| formula | space group | system | method | remark | result |
|---|---|---|---|---|---|
| CsHgInBr6 | P312 | - | DFT-r2SCAN | - | mean atomic volume 40.2 Å³ per atom |
| SnIn2O5 | No. 63 | - | DFT-PBEsol | - | frequency of the lowest Γ-point optical mode (negative values denote imaginary frequencies) 84.43 cm^-1; average electronic part of the relative permittivity 4.395; orientation-averaged phonon thermal conductivity at 300 K 6.761 W/(m K); average κL at 300 K (isotopically pure) 6.779 W/(m K); directionally averaged long-wavelength refractive index 2.096 |
| Hf3N | No. 182 | - | DFT-PBEsol | - | mean atomic volume 17.0 Å³ per atom |
| Co2MnGe | No. 225 | uniaxial [111] strain of +1.6% | DFT-PBEsol | without LO-TO splitting | top zone-centre optical mode 278 cm^-1 |
| L12 Pt3Co | - | +3% (001) biaxial strain, out-of-plane dimension fixed | MEAM (force field) | - | frequency of the lowest Γ-point optical mode (negative values denote imaginary frequencies) 103.4 cm^-1 |
| TiLi2N2 | No. 164 | uniaxial [1-100] strain of +1.2% | DFT (LDA) | - | calculated direct band gap 1.371 eV |
| magnesium hexafluorotitanate | No. 12 | - | DFT-PBEsol | - | static dielectric constant ε0 6.3 |
| Ga2Sr3O6 | No. 139 | - | DFT-HSE06 | - | calculated direct band gap 3.590 eV |
| Ba2AsCl | No. 166 | - | DFT (LDA) | - | calculated direct band gap 0.801 eV |
| InTi2N | No. 166 | - | SCAN | - | N(E) within ~0.2 eV of EF 0.603 states/eV per atom; mean magnitude of the group velocity on the Fermi surface 2.637 10⁵ m/s |
| Mo2NbTaP4 | No. 25 | - | DFT-PBEsol | - | K0 220 GPa |
| Rb4HCl2Br | P2/m | +1% uniaxial strain along [100] | DFT-PBEsol | - | frequency of the lowest Γ-point optical mode (negative values denote imaginary frequencies) 36.02 cm^-1 |